Computed values

Calculations on monoclinic Ba2ZnAsSb in P21/m, #11 with HSE06 yield a calculated bandgap energy of 0.94 eV.